* NaHgSe(0 1 0) slab (C2/m, monoclinic), thickness t = 5.4 Å: DFT-PBEsol E_surf 0.2 J/m²
* Mn5Rh(10-10) slab (P-62m, hexagonal), thickness t = 11.3 Å: DFT (LDA) (remark: doubtful: it includes the strain energy of another functional's geometry) E_surf 3.8 J/m²
* rock-salt potassium bromide(0 0 1) slab (Fm-3m, cubic), thickness t = 13.1 Å: DFT-HSE06 E_surf 0.1 J/m²
* HfTi4N4(0 0 1) slab (I4/m, tetragonal), thickness t = 6.3 Å: SevenNet-0 (machine-learned potential) E_surf 1.5 J/m²
* CaZnAsH (R-3m), (11-20) surface, 10.2 Å film: PET-OMat-S (machine-learned potential) E_surf 0.6 J/m²
* ZnGaNO(0 1 0) slab (Pmc21, orthorhombic), thickness t = 5.6 Å: SevenNet-0 (machine-learned potential) E_surf 1.0 J/m²
* SrCa2In2Ge(0 1 0) slab (Cmcm, orthorhombic), thickness t = 17.5 Å: rev-vdW-DF2 (remark: doubtful: it includes the strain energy of another functional's geometry) E_surf 0.5 J/m²
* Cs2SCl4Br2(1 0 1) slab (I4/mmm, tetragonal), thickness t = 11.9 Å: WC (remark: doubtful: it includes the strain energy of another functional's geometry) E_surf 0.1 J/m²
* Cs2PdBi2(0 1 0) slab (Cmcm, orthorhombic), thickness t = 7.6 Å: r²SCAN+D3(BJ) E_surf 0.2 J/m²
* NiGe4 (P4/nbm), (101) surface, 5.7 Å film: vdW-DF-C09 (remark: doubtful: it includes the strain energy of another functional's geometry) E_surf 1.0 J/m²
* RhCoPt2(11-20) slab (R-3m, rhombohedral), thickness t = 4.0 Å: HSEsol (remark: doubtful: it includes the strain energy of another functional's geometry) E_surf 2.3 J/m²
* Pd8CuIn2 (C2/m), (100) surface, 20.0 Å film: DFT-HSE06 (remark: doubtful: it includes the strain energy of another functional's geometry) E_surf 1.4 J/m²
* NbW3Mo(0 1 0) slab (Fmm2, orthorhombic), thickness t = 6.7 Å: DFT-PBEsol E_surf 3.4 J/m²
* Rb2LiAlH6(1 1 0) slab (Fm-3m, cubic), thickness t = 8.4 Å: DFT (LDA) (remark: doubtful: it includes the strain energy of another functional's geometry) E_surf 0.5 J/m²
* L12 Pt3Sn(1 1 1) slab, thickness t = 9.3 Å: DFT-r2SCAN E_surf 1.4 J/m²
* PtNi8(1 0 0) slab (I4/mmm, tetragonal), thickness t = 11.2 Å: HSEsol (remark: doubtful: it includes the strain energy of another functional's geometry) E_surf 1.8 J/m²